DFT results

r2SCAN with independent particles and r2SCANh's gap, at 589 nm predicts that B-niobium pentoxide [C2/c] (gap: own, wavelength: 589, thickness: 500) has a refractive index at 589 nm, if that lies below the direct gap of 2.41 and a birefringence at 589 nm, if that lies below the direct gap of 0.219.
r2SCAN with independent particles and HSE06's gap, at 589 nm predicts that Mn3 O6 W1 [R3̄] (gap: HSE06, wavelength: 589, thickness: 500) has a refractive index at 589 nm, if that lies below the direct gap of 2.56 and a birefringence at 589 nm, if that lies below the direct gap of 0.033.
r2SCAN with independent particles and HSE06's gap, at 589 nm predicts that α-strontium phosphate [R3̄m] (gap: HSE06, wavelength: 589, thickness: 500) has a refractive index at 589 nm, if that lies below the direct gap of 1.72 and a birefringence at 589 nm, if that lies below the direct gap of 0.005.
r2SCAN+U with independent particles and HSE06's gap, at 589 nm predicts that MnPdTeO6 [P-31c] (gap: HSE06, wavelength: 589, thickness: 200) has a refractive index at 589 nm, if that lies below the direct gap of 2.79 and a birefringence at 589 nm, if that lies below the direct gap of 0.310.
r2SCAN with independent particles and HSE06's gap, at 589 nm predicts that Ba2 O5 W1 [Pnma] (gap: HSE06, wavelength: 589, thickness: 500) has a refractive index at 589 nm, if that lies below the direct gap of 2.12 and a birefringence at 589 nm, if that lies below the direct gap of 0.037.
r2SCAN with independent particles and HSE06's gap, at 589 nm gives O5 Sr1 Ti2 [Cmcm] (gap: HSE06, wavelength: 589, thickness: 500) a refractive index at 589 nm, if that lies below the direct gap of 2.255 and a birefringence at 589 nm, if that lies below the direct gap of 0.063.
r2SCAN with independent particles and HSE06's gap, at 589 nm predicts that SiSe₂ (silicon diselenide) [Fdd2] (gap: HSE06, wavelength: 589, thickness: 500) has a refractive index at 589 nm, if that lies below the direct gap of 2.55 and a birefringence at 589 nm, if that lies below the direct gap of 0.095.
r2SCAN with independent particles and HSE06's gap, at 589 nm gives γ-dicalcium silicate [Pnma] (gap: HSE06, wavelength: 589, thickness: 500) a refractive index at 589 nm, if that lies below the direct gap of 1.668 and a birefringence at 589 nm, if that lies below the direct gap of 0.008.
r2SCAN with independent particles and G0W0's gap, at 589 nm predicts that AgSbSiO5 [Pnna] (gap: G0W0, wavelength: 589, thickness: 500) has a refractive index at 589 nm, if that lies below the direct gap of 1.724 and a birefringence at 589 nm, if that lies below the direct gap of 0.025.
r2SCAN with independent particles and HSE06's gap, at 589 nm gives orthorhombic LaScO3 [Pnma] (gap: HSE06, wavelength: 589, thickness: 500) a refractive index at 589 nm, if that lies below the direct gap of 2.077 and a birefringence at 589 nm, if that lies below the direct gap of 0.037.
r2SCAN with independent particles and HSE06's gap, at 589 nm predicts that takedaite (calcium orthoborate) (gap: HSE06, wavelength: 589, thickness: 500) has a refractive index at 589 nm, if that lies below the direct gap of 1.73 and a birefringence at 589 nm, if that lies below the direct gap of 0.094.
r2SCAN with independent particles and r2SCANh's gap, at 589 nm gives As1 Se2 [C2] (gap: own, wavelength: 589, thickness: 500) a refractive index at 589 nm, if that lies below the direct gap of 3.196 and a birefringence at 589 nm, if that lies below the direct gap of 0.719.
r2SCAN with independent particles and HSE06's gap, at 589 nm gives Ba1 Ge3 O9 Sn1 [P6̄c2] (gap: HSE06, wavelength: 589, thickness: 500) a refractive index at 589 nm, if that lies below the direct gap of 1.719 and a birefringence at 589 nm, if that lies below the direct gap of 0.003.
r2SCAN with independent particles and r2SCAN's gap, at 589 nm predicts that B1 Br1 O3 Pb2 [P321] (gap: own, wavelength: 589, thickness: 500) has a refractive index at 589 nm, if that lies below the direct gap of 2.15 and a birefringence at 589 nm, if that lies below the direct gap of 0.029.
r2SCAN with independent particles and G0W0's gap, at 589 nm gives Ba2In2O5 [Ima2] (gap: G0W0, wavelength: 589, thickness: 500) a refractive index at 589 nm, if that lies below the direct gap of 2.01 and a birefringence at 589 nm, if that lies below the direct gap of 0.086.
r2SCAN+rVV10 with independent particles and HSE06's gap, at 589 nm predicts that γ-copper(I) iodide [F4̄3m] (gap: HSE06, wavelength: 589, thickness: 500) has a refractive index at 589 nm, if that lies below the direct gap of 2.42 and a birefringence at 589 nm, if that lies below the direct gap of 0.000.